Calculated properties

Al2InP2Sb (Cm) | GGA-PBEsol (remark: doubtful) | hole mass (harmonic mean over directions): 0.213 m_e
sodium vanadium oxide Na3VO8 (I-42m) | r2SCAN meta-GGA (remark: doubtful) | hole mass (harmonic mean over directions): 4.578 m_e
Ba3Ca2SnS6 (C2) | GGA-PBEsol (remark: doubtful) | hole mass (harmonic mean over directions): 0.997 m_e
SnBePAs (I212121) | GGA-PBEsol | hole mass (harmonic mean over directions): 0.179 m_e | shear modulus (Hill average): 46.56 GPa | Young's modulus (Hill average): 115.0 GPa | Poisson's ratio (Hill average): 0.235 | longitudinal speed of sound in a polycrystal: 5.360 km/s
CoIrSb2Te2 (P21) | GGA-PBEsol (remark: doubtful) | hole mass (harmonic mean over directions): 0.273 m_e
CsHBrI (Pm) | r2SCAN meta-GGA (remark: doubtful) | hole mass (harmonic mean over directions): 0.944 m_e
silver thorium bromide Ag2ThBr6 (P-31m) | SCAN (remark: doubtful) | hole mass (harmonic mean over directions): 1.323 m_e
YAlV2O8 (I-4) | r2SCAN meta-GGA | hole mass (harmonic mean over directions): 1.738 m_e
SnCoCl4F2 (P-1) | HSE06 hybrid DFT (remark: doubtful) | hole mass (harmonic mean over directions): 3.799 m_e
intermetallic LiNbOsPb (F-43m) | r2SCAN meta-GGA | hole mass (harmonic mean over directions): 0.476 m_e
indium gallium aluminum antimonide In2GaAl3Sb6 (C222) | BEEF-vdW | hole mass (harmonic mean over directions): 0.094 m_e
Al2AgNaS2Te2 (C2) | r2SCAN meta-GGA (remark: doubtful) | hole mass (harmonic mean over directions): 1.280 m_e
InBi2O4F (C2/m) | TASK | hole mass (harmonic mean over directions): 1.475 m_e
CdTa2O6 (C2/m) | vdW-DF2 | hole mass (harmonic mean over directions): 1.375 m_e
thiophosphoryl fluoride (PSF3) (Pmn21) | r²SCAN+D4 | hole mass (harmonic mean over directions): 2.060 m_e
SnSrSb2O8 (C2/m) | WC (remark: doubtful) | hole mass (harmonic mean over directions): 2.473 m_e